DFT results

formula & symmetry & case & method & IP [eV] \\
\hline
Ga2Al2SiO8 & C2/m & (001) surface, 22.3 Å film & PBEsol & 6.68 \\